La₅RuAg₄ (P4/mmm) was studied in r2SCAN meta-GGA, where its average Bader volume per La atom equals 24.1 Å³, its average Bader volume per Ru atom equals 27.2 Å³ and its average Bader volume per Ag atom equals 29.6 Å³.
Within r2SCAN+rVV10, Y₃C (Immm) is found to have an average Bader volume per Y atom of 26.9 Å³ and an average Bader volume per C atom of 22.3 Å³.
Within r2SCAN meta-GGA, La₃TcO₇ (Cmcm) is found to have an average Bader volume per La atom of 18.2 Å³, an average Bader volume per Tc atom of 9.7 Å³ and an average Bader volume per O atom of 13.7 Å³.
LiRhP₂O₇ (P2₁) was studied in r2SCAN meta-GGA, where its average Bader volume per Li atom equals 3.5 Å³, its average Bader volume per Rh atom equals 11.9 Å³, its average Bader volume per P atom equals 2.8 Å³ and its average Bader volume per O atom equals 15.2 Å³.
La4Ga2N (I4/mmm) was studied in r2SCAN meta-GGA, where its average Bader volume per La atom equals 25.7 Å³, its average Bader volume per Ga atom equals 39.6 Å³ and its average Bader volume per N atom equals 15.0 Å³.
La₂CoAuN (P4/mmm) was studied in r2SCAN meta-GGA, where its average Bader volume per La atom equals 21.4 Å³, its average Bader volume per Co atom equals 16.8 Å³, its average Bader volume per Au atom equals 30.3 Å³ and its average Bader volume per N atom equals 12.5 Å³.
C₈H₂₂MnSi₂ (P1̄) was studied in r2SCAN+rVV10, where its average Bader volume per Mn atom equals 13.5 Å³, its average Bader volume per Si atom equals 4.5 Å³, its average Bader volume per C atom equals 14.1 Å³ and its average Bader volume per H atom equals 6.8 Å³.
Within r2SCAN+U, Li₄UF₈ (Pnma) is found to have an average Bader volume per Li atom of 2.9 Å³, an average Bader volume per U atom of 15.4 Å³ and an average Bader volume per F atom of 14.2 Å³.
Within r2SCAN meta-GGA, Y6C2AsSe3 (C2/m) is found to have an average Bader volume per Y atom of 15.1 Å³, an average Bader volume per C atom of 22.6 Å³, an average Bader volume per As atom of 30.6 Å³ and an average Bader volume per Se atom of 31.2 Å³.
Within r2SCAN+U, Na6MnO4 (P63mc) is found to have an average Bader volume per Na atom of 9.0 Å³, an average Bader volume per Mn atom of 11.6 Å³ and an average Bader volume per O atom of 20.6 Å³.
Within r2SCAN meta-GGA, SrCe₂Se₂F₄ (I4/mmm) is found to have an average Bader volume per Sr atom of 15.9 Å³, an average Bader volume per Ce atom of 18.9 Å³, an average Bader volume per Se atom of 29.2 Å³ and an average Bader volume per F atom of 14.0 Å³.
CeOs₂B₂ (Fddd) was studied in r2SCAN meta-GGA, where its average Bader volume per Ce atom equals 19.2 Å³, its average Bader volume per Os atom equals 18.8 Å³ and its average Bader volume per B atom equals 8.9 Å³.